Computed values

| Compound | Symmetry | Case | Functional | Remark | Result |
|---|---|---|---|---|---|
| Mg22SnTe24 | Amm2 | interstitial Ag | r2SCAN | may include the filling of a band | binding energy for single-Ag insertion 0.19 eV |
| gallium aluminum fluoride GaAlF6 | R-3 | - | r2SCAN | - | shear modulus 59 GPa; elastic modulus 123 GPa |
| bismuth telluride Bi15Te22 | Cm | - | r2SCAN+rVV10 | - | incompressibility 15 GPa |
| Zr2TiN | Immm | (103) surface | r2SCAN | - | vacuum work function 3.61 eV |
| promethium cobalt silicide PmCo2Si2 | I4/mmm | - | r2SCAN | - | mass density 6.96 g/cc; signed distance to the hull of all other phases (positive above) -88 meV/atom; DOS at E_F 0.48 per eV per atom |
| KNa(HNO3)4(NO3)2 | P1 | - | r2SCAN+D3 | - | volume per atom 11.7 Å3/atom |
| GdSn2TaV8O28 | P21/c | - | r2SCAN | the magnetic order is undecided | maximum local magnetic moment 6.84 μB; magnetization 0.12 T; energy by which FM order is favored over the best competing order 0.0 meV per magnetic atom |
| titanium tungsten nitride Ti2W3N5 | Amm2 | neutral N-site vacancy (V_N) | r2SCAN | - | change in total supercell magnetisation on introducing a vacancy 0.00 μB |
| copper zinc aluminum selenide CuZn2AlSe4 | I-42m | - | HSE06 (on a learned potential's structures, which DFT didn't relax again where its forces were small, with any size correction from that potential's own relaxations, and in HSE06's lattice) | - | HSE06 hybrid-functional diffusion barrier of zinc vacancies along the easiest route 0.97 eV |
| SiI2 | Pnma | - | DD-r2SCANH with spin-orbit coupling | - | computed VBM–CBM gap 2.31 eV |
| Mg-Cu-Zn compound Mg2CuZn3 | R-3m | (12-32) slab | r2SCAN | - | surface energy σ 1.27 J m-2 |
| CuPS | Pnma | - | r2SCAN | - | mass density 4.05 g/cc; signed distance to the hull of all other phases (positive above) 3 meV/atom; cohesive energy of the solid 3.71 eV/atom; DOS at E_F 0.04 per eV per atom |
| magnesium nickel copper silicide Mg2NiCu2Si | C2/m | - | HSE06 | - | volume per atom 13.9 Å3/atom |
| lithium indium oxide LiInO2 | R-3m | (10-17) slab | r2SCAN | - | surface energy σ 0.86 J m-2 |
| LaAg2AlS4 | I222 | - | HSE06 | - | volume per atom 21.8 Å3/atom |
| Na2ZnF4 | Fd-3m | - | r2SCAN | - | shear modulus 19 GPa; elastic modulus 52 GPa |